First-principles data

Within r²SCAN+rVV10, amorphous Si0.9B0.1O1.254N0.464 (remark: a learned potential made the glass) is found to have a dens. of 2.406 g/cm3, a Young's modulus of 94.2 GPa, an avg. CN of cations of 3.86, an average bond length of 1.642 Å and a formation energy of -2.32 eV per atom.

Within r²SCAN+rVV10, amorphous 50ZnO·30SiO2·10GeO2·10WO3 (remark: a learned potential made the glass) is found to have a dens. of 4.609 g/cm3, a Young's modulus of 74.4 GPa, an avg. CN of cations of 4.30, an average bond length of 1.849 Å and a formation energy of -2.18 eV per atom.

amorphous Ta56Nb30Bi14 oxide was studied in r²SCAN+rVV10 (remark: a learned potential made the glass), where its dens. equals 6.693 g/cm3, its Young's modulus equals 74.4 GPa, its avg. CN of cations equals 5.69, its average bond length equals 2.010 Å and its formation energy equals -2.80 eV per atom.

Within r²SCAN+rVV10, amorphous Si0.5Al0.34Y0.16O1.384N0.244 (remark: a learned potential made the glass) is found to have a dens. of 3.158 g/cm3, a Young's modulus of 111 GPa, an avg. CN of cations of 4.53, an average bond length of 1.864 Å and a formation energy of -2.87 eV per atom.